With PBE, we obtain for SiC (space group Cm) a shortest interatomic contact of 1.534 Å.